{"formula": "BaLaCuO4", "sg": "I4mm", "xc": "DFT (r2SCAN)", "298 K rms displacement ⟨u_c²⟩^(1/2) of oxygen atoms [Å]": 0.095, "rms displacement of O perpendicular to c at 298 K [Å]": 0.091}
{"formula": "AuIrLa3", "sg": "Cmcm, No. 63", "case": "197Au Mössbauer spectroscopy", "xc": "DFT (r2SCAN)", "electric quadrupole splitting at the gold nucleus [mm/s]": -2.82, "electric field gradient Vzz at Au [×10²¹ V/m²]": -26.5, "EFG asymmetry parameter η at the Au site": 0.12}
{"formula": "CuRu2Zn9", "sg": "P4/mmm, No. 123", "xc": "DFT (r2SCAN)", "remark": "metallic, and in good metals electrons carry most of the heat", "compressional wave velocity [km/s]": 4.86, "vt [km/s]": 2.46, "Debye velocity [km/s]": 2.76, "ΘD [K]": 346, "κph,min [W/m·K]": 0.97}
{"formula": "In0.1875Al0.8125As0.25Sb0.75/Al0.9375Ga0.0625Sb on GaSb(110)", "xc": "HSE06 + SOC", "conduction band lineup (second layer measured from the first layer) [eV]": -0.022}
{"formula": "ordered Ga0.2Al0.8Sb", "sg": "Imm2, No. 44", "xc": "HSE06 + SOC", "intrinsic electron or hole concentration at 600 K [cm⁻³]": 6.7e+13}
{"formula": "YB3O6", "sg": "Ibam", "xc": "DFT (r2SCAN)", "universal anisotropy index A^U": 1.8}
{"formula": "CaIr2NbTi", "sg": "I-4m2, No. 119", "case": "193Ir Mössbauer spectroscopy", "xc": "DFT (r2SCAN)", "electric quadrupole splitting at the iridium nucleus [mm/s]": -3.95, "electric field gradient Vzz at Ir [×10²¹ V/m²]": -25.5, "EFG asymmetry parameter η at the Ir site": 0.13}
{"formula": "MnPd2Au", "sg": "P4/mmm", "xc": "r²SCAN + SOC", "mL(Mn) with spins along the c direction [μB]": 0.006, "mL(Pd) with spins along the c direction [μB]": 0.008, "m_orb(Mn) for M ∥ [110] [μB]": 0.011, "m_orb(Pd) for M ∥ [110] [μB]": 0.004, "m_orb(Au) for M ∥ [110] [μB]": 0.016}
{"formula": "Sr2Pt3AuGa4", "sg": "P-4m2", "xc": "DFT (r2SCAN)", "electric field gradient Vzz at Au [×10²¹ V/m²]": 19.9, "EFG asymmetry parameter η at the Au site": 0.00}
{"formula": "Zn0.75Mn0.25Se", "sg": "F-43m, No. 216", "case": "randomly substituted solid solution", "xc": "DFT (r2SCAN)", "net spin moment ms [μB/atom]": 0.00, "excess volume relative to Vegard's law [%]": 0.2}
{"formula": "film of NiZr on SiO2", "xc": "DFT (r2SCAN)", "remark": "a learned potential made the glass", "unrelaxed work of adhesion [J/m²]": 2.058}
{"formula": "AsLiOPu", "sg": "P4/nmm, No. 129", "xc": "DFT (r2SCAN)", "hull distance [meV per atom]": 7}
{"formula": "covellite CuS", "sg": "P63/mmc", "xc": "HSE06+D3", "net magnetization [μB/atom]": 0.00}
{"formula": "H3IrSc", "sg": "Cmcm, No. 63", "xc": "DFT (r2SCAN)", "magnitude of the Ir quadrupole coupling constant [MHz]": 436, "highest-frequency Ir NQR line [MHz]": 218}
{"formula": "LaO6ScTe", "sg": "P-31c, No. 163", "case": "n-type carriers", "xc": "HSE06 + SOC", "Seebeck coefficient (1e+18 cm⁻³ doping, 600 K) [μV/K]": -651, "Seebeck coefficient (1e+19 cm⁻³ doping, 600 K) [μV/K]": -455, "Seebeck coefficient (1e+20 cm⁻³ doping, 600 K) [μV/K]": -273, "Seebeck coefficient (1e+21 cm⁻³ doping, 600 K) [μV/K]": -134}
{"formula": "TlHg2TcF6", "sg": "P21/m", "xc": "r²SCAN+rVV10", "EFG asymmetry parameter η at the Tl site": 0.29, "electric field gradient Vzz at Hg [×10²¹ V/m²]": -23.3, "EFG asymmetry parameter η at the Hg site": 0.90, "magnitude of the Hg quadrupole coupling constant [MHz]": 218, "highest-frequency Hg NQR line [MHz]": 123}
{"formula": "Al4CrLa", "sg": "Pmma, No. 51", "xc": "r²SCAN + SOC", "La orbital moment for magnetization along the b axis [μB]": -0.006, "Cr orbital moment for magnetization along the b axis [μB]": -0.015, "m_orb(La) for M ∥ a [μB]": -0.002, "m_orb(Cr) for M ∥ a [μB]": -0.012}
{"formula": "BaIrSn5", "sg": "P4/mmm, No. 123", "xc": "DFT (r2SCAN)", "electric field gradient Vzz at Ir [×10²¹ V/m²]": 3.01, "EFG asymmetry parameter η at the Ir site": 0.00, "magnitude of the Ir quadrupole coupling constant [MHz]": 59.4, "highest-frequency Ir NQR line [MHz]": 29.7}
{"formula": "AgF6MgRu", "sg": "P-31c, No. 163", "xc": "DFT (r2SCAN)", "avg. Bader charge (Ag) [e]": 0.85, "avg. Bader charge (Mg) [e]": 1.79, "avg. Bader charge (Ru) [e]": 1.79, "avg. Bader charge (F) [e]": -0.74}
{"formula": "Rh2PtGe4", "sg": "C2/m", "xc": "DFT (r2SCAN)", "electric field gradient Vzz at Pt [×10²¹ V/m²]": 18.8, "EFG asymmetry parameter η at the Pt site": 0.63}
{"formula": "AuCaZn", "sg": "Imm2, No. 44", "case": "197Au Mössbauer spectroscopy", "xc": "DFT (r2SCAN)", "electric quadrupole splitting at the gold nucleus [mm/s]": 1.64, "electric field gradient Vzz at Au [×10²¹ V/m²]": 15.4, "EFG asymmetry parameter η at the Au site": 0.10}
{"formula": "Bi2Te3", "sg": "P-3m1, No. 164", "case": "p-type conduction", "xc": "r²SCAN + SOC", "remark": "The undoped crystal's own electrons and holes change the coefficient by 10 μV/K or more up to 10¹⁹ per cm³ at 300 K, up to 10²⁰ at 600 K and up to 10²⁰ at 900 K, and the second set's often at heavier doping and lower temperature too. Those values, of which some even have their sign reversed, hang on the gap, and on giving electrons and holes the same relaxation time. r2SCAN usually makes a gap too narrow. HSE06 gives these bands a gap of 0.11 eV", "(PF/τ)_max (300 K, abs(S) ≥ 100 μV/K) [×10¹⁰ W/(m K² s)]": 11}
{"formula": "ilmenite-type CaO3Sn", "case": "p-type conduction", "xc": "HSE06 + SOC", "Seebeck coefficient (1e+18 cm⁻³ doping, 600 K) [μV/K]": 884, "Seebeck coefficient (1e+19 cm⁻³ doping, 600 K) [μV/K]": 685, "Seebeck coefficient (1e+20 cm⁻³ doping, 600 K) [μV/K]": 487, "Seebeck coefficient (1e+21 cm⁻³ doping, 600 K) [μV/K]": 288}
{"formula": "O5RuS", "sg": "C2/c, No. 15", "xc": "DFT (r2SCAN)", "50 K vibrational entropy [J/(mol K)]": 7.0}